First-principles data

Within an index that was given by hand, IrBi3 in Im-3 (gap: HSE06) (remark: with an index that was given by hand) is found to have a mask-induced best-focus difference between two pitches of 15.6 nm, a layer thickness d (OD = 3, λ = 193 nm) of 64 nm, a contrast of the reticle's dense line/space pattern of 93.5 %, a film refractive index at 193 nm of 0.84 and a film k at 193 nm of 1.79.
Within Meep, on r2SCAN, half-Heusler MgPdSb in F-43m (gap: HSE06) is found to have a mask-induced best-focus difference between two pitches of 9.0 nm and a contrast of the reticle's dense line/space pattern of 95.3 %.
Mg2ZrIr3 in Cmmm (gap: HSE06) was studied in an index that was given by hand (remark: with an index that was given by hand), where its mask-induced best-focus difference between two pitches equals 16.0 nm, its layer thickness d (OD = 3, λ = 193 nm) equals 52 nm, its contrast of the reticle's dense line/space pattern equals 92.4 %, its film refractive index at 193 nm equals 0.75 and its film k at 193 nm equals 2.20.
B$_{6}$Co$_{21}$Sb$_{2}$ in Fm$\bar{3}$m (gap: HSE06) was studied in Meep, on r2SCAN, where its mask-induced best-focus difference between two pitches equals 6.2 nm and its contrast of the reticle's dense line/space pattern equals 95.7 %.
Within Meep, on r2SCAN, Sc6As5Te in C2/m (gap: HSE06) is found to have a mask-induced best-focus difference between two pitches of 5.9 nm and a contrast of the reticle's dense line/space pattern of 96.4 %.
Within Meep, on PBEsol, La2Sc2Si2O in I4/mmm (gap: HSE06) is found to have a mask-induced best-focus difference between two pitches of 10.0 nm and a contrast of the reticle's dense line/space pattern of 92.4 %.
Within Meep, on r2SCAN with the gap of G0W0@r2SCAN, zincblende BSb (gap: G0W0) is found to have a mask-induced best-focus difference between two pitches of 6.8 nm and a contrast of the reticle's dense line/space pattern of 92.3 %.
Within an index that was given by hand, Ge$_{3}$Ti$_{3}$V$_{2}$ in P6$_{3}$/mcm (gap: HSE06) (remark: with an index that was given by hand) is found to have a mask-induced best-focus difference between two pitches of 12.2 nm, a layer thickness d (OD = 3, λ = 193 nm) of 53 nm, a contrast of the reticle's dense line/space pattern of 92.5 %, a film refractive index at 193 nm of 1.13 and a film k at 193 nm of 2.12.
Within Meep, on r2SCAN+rVV10, kesterite Cu$_{2}$GeTe$_{4}$Zn (gap: HSE06) is found to have a mask-induced best-focus difference between two pitches of 7.7 nm and a contrast of the reticle's dense line/space pattern of 93.8 %.
GaPPd$_{5}$ in P4/mmm (gap: HSE06) was studied in Meep, on r2SCAN, where its mask-induced best-focus difference between two pitches equals 6.0 nm and its contrast of the reticle's dense line/space pattern equals 97.8 %.
Within an index that was given by hand, Mo$_{5}$Nb$_{3}$ in Im$\bar{3}$m (gap: HSE06) (remark: with an index that was given by hand) is found to have a mask-induced best-focus difference between two pitches of 12.9 nm, a layer thickness d (OD = 3, λ = 193 nm) of 28 nm, a contrast of the reticle's dense line/space pattern of 89.6 %, a film refractive index at 193 nm of 1.15 and a film k at 193 nm of 3.76.
Within Meep, on r2SCAN, CuSc$_{2}$Si$_{3}$ in Fmmm (gap: HSE06) is found to have a mask-induced best-focus difference between two pitches of 9.2 nm and a contrast of the reticle's dense line/space pattern of 92.5 %.
ordered Cd$_{0.5}$Zn$_{0.5}$Sb in P2$_{1}$2$_{1}$2$_{1}$ (gap: HSE06) was studied in Meep, on r2SCAN+rVV10 with the gap of HSE06, where its mask-induced best-focus difference between two pitches equals 14.6 nm and its contrast of the reticle's dense line/space pattern equals 92.3 %.
Within Meep, on r2SCAN+rVV10, Hf$_{3}$OZn in Cmcm (gap: HSE06) is found to have a mask-induced best-focus difference between two pitches of 6.2 nm and a contrast of the reticle's dense line/space pattern of 96.8 %.
InLaPt in P$\bar{6}$2m (gap: HSE06) was studied in Meep, on PBEsol, where its mask-induced best-focus difference between two pitches equals 12.8 nm and its contrast of the reticle's dense line/space pattern equals 93.6 %.
Within Meep, on r2SCAN, Mn$_{2}$Pd$_{9}$Ta in P4/mmm (gap: HSE06) is found to have a mask-induced best-focus difference between two pitches of 12.4 nm and a contrast of the reticle's dense line/space pattern of 93.2 %.
Within an index that was given by hand, Hf2ZnN in P63/mmc (gap: HSE06) (remark: with an index that was given by hand) is found to have a mask-induced best-focus difference between two pitches of 9.2 nm, a layer thickness d (OD = 3, λ = 193 nm) of 70 nm, a contrast of the reticle's dense line/space pattern of 95.4 %, a film refractive index at 193 nm of 1.33 and a film k at 193 nm of 1.57.
Al$_{2}$B$_{2}$Fe$_{2}$Pd in Cmmm (gap: HSE06) was studied in an index that was given by hand (remark: with an index that was given by hand), where its mask-induced best-focus difference between two pitches equals 12.8 nm, its layer thickness d (OD = 3, λ = 193 nm) equals 50 nm, its contrast of the reticle's dense line/space pattern equals 92.3 %, its film refractive index at 193 nm equals 1.08 and its film k at 193 nm equals 2.23.
CaNiO$_{8}$Pd$_{3}$ in R$\bar{3}$m (gap: own) was studied in Meep, on r2SCAN, where its mask-induced best-focus difference between two pitches equals 13.3 nm and its contrast of the reticle's dense line/space pattern equals 95.1 %.
BNi$_{4}$Y in P6/mmm (gap: HSE06) was studied in Meep, on r2SCAN, where its mask-induced best-focus difference between two pitches equals 9.2 nm and its contrast of the reticle's dense line/space pattern equals 94.6 %.
Within Meep, on r2SCAN, BaAgGa6 in P4/mmm (gap: HSE06) is found to have a mask-induced best-focus difference between two pitches of 17.3 nm and a contrast of the reticle's dense line/space pattern of 93.6 %.
Within Meep, on r2SCAN, WC-type HfS (gap: HSE06) is found to have a mask-induced best-focus difference between two pitches of 6.3 nm and a contrast of the reticle's dense line/space pattern of 98.1 %.
Ba$_{2}$GdNbO$_{6}$ double perovskite in I4/m (gap: HSE06) was studied in an index that was given by hand (remark: with an index that was given by hand), where its mask-induced best-focus difference between two pitches equals 10.5 nm, its layer thickness d (OD = 3, λ = 193 nm) equals 78 nm, its contrast of the reticle's dense line/space pattern equals 99.9 %, its film refractive index at 193 nm equals 4.10 and its film k at 193 nm equals 1.23.
Within Meep, on PBEsol, AlSc$_{3}$Zn$_{2}$ in Cmmm (gap: HSE06) is found to have a mask-induced best-focus difference between two pitches of 12.8 nm and a contrast of the reticle's dense line/space pattern of 91.4 %.
Ta$_{3}$Te$_{2}$ in I4/mmm (gap: HSE06) was studied in Meep, on r2SCAN+rVV10, where its mask-induced best-focus difference between two pitches equals 8.9 nm and its contrast of the reticle's dense line/space pattern equals 92.2 %.
Within Meep, on r2SCAN, Sb$_{2}$SrZn$_{2}$ in P$\bar{3}$m1 (gap: HSE06) is found to have a mask-induced best-focus difference between two pitches of 15.7 nm and a contrast of the reticle's dense line/space pattern of 92.6 %.
Within Meep, on r2SCAN, Fe3NiN in Pm-3m (gap: HSE06) is found to have a mask-induced best-focus difference between two pitches of 6.3 nm and a contrast of the reticle's dense line/space pattern of 96.2 %.
Within an index that was given by hand, LaSc$_{4}$Te$_{6}$ in Cmcm (gap: HSE06) (remark: with an index that was given by hand) is found to have a mask-induced best-focus difference between two pitches of 11.0 nm, a layer thickness d (OD = 3, λ = 193 nm) of 56 nm, a contrast of the reticle's dense line/space pattern of 93.3 %, a film refractive index at 193 nm of 1.23 and a film k at 193 nm of 1.98.
Within an index that was given by hand, AsGaIr$_{2}$Na in P4/nmm (gap: HSE06) (remark: with an index that was given by hand) is found to have a mask-induced best-focus difference between two pitches of 10.0 nm, a layer thickness d (OD = 3, λ = 193 nm) of 68 nm, a contrast of the reticle's dense line/space pattern of 99.8 %, a film refractive index at 193 nm of 4.60 and a film k at 193 nm of 1.39.
Within an index that was given by hand, AgAu$_{7}$ in Fm$\bar{3}$m (gap: HSE06) (remark: with an index that was given by hand) is found to have a mask-induced best-focus difference between two pitches of 8.6 nm, a layer thickness d (OD = 3, λ = 193 nm) of 73 nm, a contrast of the reticle's dense line/space pattern of 96.3 %, a film refractive index at 193 nm of 1.40 and a film k at 193 nm of 1.50.
Within Meep, on r2SCAN+rVV10 with the gap of HSE06, Ga$_{2}$GeTe in I$\bar{4}$2d (gap: HSE06) is found to have a mask-induced best-focus difference between two pitches of 11.9 nm and a contrast of the reticle's dense line/space pattern of 91.6 %.
Ca2CuO3 in Immm (gap: HSE06) was studied in an index that was given by hand (remark: with an index that was given by hand), where its mask-induced best-focus difference between two pitches equals 16.5 nm, its layer thickness d (OD = 3, λ = 193 nm) equals 181 nm, its contrast of the reticle's dense line/space pattern equals 99.9 %, its film refractive index at 193 nm equals 2.00 and its film k at 193 nm equals 0.58.